According to PBEsol, tetragonal Li2BeSnTe4 (I-4) has an E_f of -0.50 eV/atom.

According to rSCAN, rhombohedral YTlSTe (R3m) (remark: doubtful: it includes the strain energy of another functional's geometry) has an E_f of -1.46 eV/atom.

At the r2SCAN level, Rb2SeCl4I2 (I4/m) shows an E_f of -1.18 eV/atom.

At the r2SCAN+SOC level, ZnTiPt6 (P4/mmm) shows an E_f of -0.67 eV/atom.

According to PBEsol, BeCd2Te3 (Cc) has an E_f of -0.35 eV/atom.

At the optB88-vdW level, tetragonal Sr2IrGaN (P4/mmm) (remark: doubtful: it includes the strain energy of another functional's geometry) shows an E_f of -0.62 eV/atom.

According to MS2, tetragonal In4PAsSb2 (I-42m) (remark: doubtful: it includes the strain energy of another functional's geometry) has an E_f of -0.12 eV/atom.

At the LDA level, Al5As3Sb2 (R3m) (remark: doubtful: it includes the strain energy of another functional's geometry) shows an E_f of -0.34 eV/atom.

At the rVV10 level, tetragonal Ti4MoCo3 (P4/mmm) shows an E_f of -0.33 eV/atom.

At the OFR2 level, trigonal YAu2As2 (P-3m1) shows an E_f of -0.59 eV/atom.

At the r2SCAN level, Cs2Pd2CoS4 (Fmmm) shows an E_f of -0.89 eV/atom.

At the r2SCAN+D4 level, rhombohedral In4GaAs4Sb (R3m) (remark: doubtful: it includes the strain energy of another functional's geometry) shows an E_f of -0.31 eV/atom.